[HSE06 on r2SCAN geometries] indium gallium oxide (amorphous, 2 In per 1 Ga), In atom (bonded to 5 O; 3.10 Å from the defect) at interstitial H (charge -1; as a hydroxyl; nearest metals Ga at 2.5 Å, In at 2.7 Å, In at 2.8 Å, In at 3.0 Å and In at 3.1 Å) (remark: such values missed their lab check, which had only other elements; a learned potential made the glass; it may ionize in a larger cell; metals trap two of the electrons, and in HSE06 such forms are almost never as stable as charge +1; includes a lasting rearrangement of the glass): C_Q (e²qQ/h) of ¹¹⁵In = -174 MHz
[r²SCAN] indium zinc oxide (amorphous, 5 In per 1 Zn), In atom (bonded to 6 O; 3.87 Å from the defect) at interstitial H (charge -1; as H on metal; nearest metals Zn at 1.8 Å, In at 2.0 Å, In at 3.3 Å, In at 3.3 Å and In at 3.4 Å) (remark: such values missed their lab check, which had only other elements; a learned potential made the glass; usually not the lowest form at this charge): C_Q (e²qQ/h) of ¹¹⁵In = -271 MHz, electric field gradient asymmetry parameter = 0.38
[LAK on r2SCAN geometries] amorphous In-Ga-Zn-O (In:Ga:Zn = 10:1:1), In atom (bonded to 5 O; 3.03 Å from the defect) at interstitial H (charge +1; as a hydroxyl; nearest metals Zn at 2.5 Å, In at 2.8 Å, In at 2.9 Å, In at 2.9 Å and In at 3.0 Å) (remark: such values missed their lab check, which had only other elements; a learned potential made the glass; the sign means little, as η is near 1): C_Q (e²qQ/h) of ¹¹⁵In = -188 MHz
[LAK on r2SCAN geometries] indium zinc oxide (amorphous, 2 In per 1 Zn), In atom (neighbours O at 2.08, 2.08, 2.09, 2.21 and 2.25 Å; nearest metal In at 3.14 Å; 2.89 Å from the defect) at interstitial H (charge +1; as a hydroxyl; nearest metals Zn at 2.4 Å, In at 2.6 Å, Zn at 2.8 Å, In at 2.9 Å and In at 2.9 Å) (remark: such values missed their lab check, which had only other elements; a learned potential made the glass): C_Q (e²qQ/h) of ¹¹⁵In = 307 MHz, electric field gradient asymmetry parameter = 0.28
[HSE06 on r2SCAN geometries] amorphous In-Ga-Zn-O (In:Ga:Zn = 3:2:1), In atom (bonded to 6 O; 3.35 Å from the defect) at interstitial H (charge +1; as a hydroxyl; nearest metals Zn at 2.4 Å, Ga at 2.5 Å, Zn at 2.5 Å, In at 2.9 Å and In at 3.1 Å) (remark: such values missed their lab check, which had only other elements; a learned potential made the glass): C_Q (e²qQ/h) of ¹¹⁵In = 124 MHz
[r2SCAN with semicore states] amorphous In2O3, In atom (bonded to 6 O at 2.07 to 2.24 Å), defect-free, quenched sample 7 (remark: such values missed their lab check, which had only other elements; a learned potential made the glass): C_Q (e²qQ/h) of ¹¹⁵In = 143 MHz
[r2SCAN with semicore states] amorphous In-Ga-Zn-O (In:Ga:Zn = 2:1:3), In atom (bonded to 5 O at 2.09 to 2.22 Å), quenched structure 3, no defects (remark: such values missed their lab check, which had only other elements; a learned potential made the glass): C_Q (e²qQ/h) of ¹¹⁵In = 89 MHz
[HSE06 on r2SCAN geometries] amorphous In-Ga oxide (In:Ga = 3:1), In atom (bonded to 6 O; to 7 O without the defect; 2.74 Å from the defect) at an O vacancy holding one H (charge +1; as H on metal; the missing O was bonded to 4 In; nearest metals In at 2.2 Å, In at 2.4 Å, In at 2.6 Å, In at 2.7 Å and Ga at 2.9 Å) (remark: such values missed their lab check, which had only other elements; a learned potential made the glass): C_Q (e²qQ/h) of ¹¹⁵In = 174 MHz